In experiments on GeS (amorphous), the density is 3.31 g/cm³ (freshly precipitated powder). According to rev-vdW-DF2, germanium monosulfide (Imm2, orthorhombic) has an a-axis length of 3.745 Å, a lattice parameter b of 11.75 Å, a cell length c of 4.122 Å, a ρ of 3.833 g/cc and an avg. NN distance r_NN of 2.420 Å.